{"formula": "yttrium indium sulfide Y3InS6", "sg": "Cmc21", "case": "-0.75% strain applied along the [100] axis", "xc": "BLYP", "theoretical bandgap energy [eV]": 1.99}
{"formula": "yttrium zirconium oxide Y2ZrO2", "sg": "I4/mmm", "xc": "r2SCAN", "theoretical bandgap energy [eV]": 0.00}
{"formula": "CrSbO4", "sg": "Cmmm", "xc": "PBEsol", "theoretical bandgap energy [eV]": 0.00}
{"formula": "zirconium tungsten nitride Zr3WN6", "sg": "Cmc21", "xc": "r2SCAN0", "theoretical bandgap energy [eV]": 3.60}
{"formula": "magnesium gold antimonide MgAuSb", "sg": "F-43m", "case": "under biaxial strain of -2% in the (001) plane", "xc": "HSE06", "theoretical bandgap energy [eV]": 0.00}
{"formula": "In12C2P3N", "sg": "P1", "case": "under biaxial strain of +2.4% in the (001) plane", "xc": "HSE06", "theoretical bandgap energy [eV]": 0.00}
{"formula": "zirconium tantalum tin sulfide ZrTaSn2S8", "sg": "P2/m", "case": "using the ZrTaSn2Se8 cell parameters", "xc": "MS-B86bl", "theoretical bandgap energy [eV]": 0.00}
{"formula": "Cu2SiSe3", "sg": "P21/c", "case": "-1.5% biaxial strain in the (001) plane", "xc": "M11", "remark": "doubtful: the k-points may have missed a band edge, or a crossing of bands", "theoretical bandgap energy [eV]": 6.61}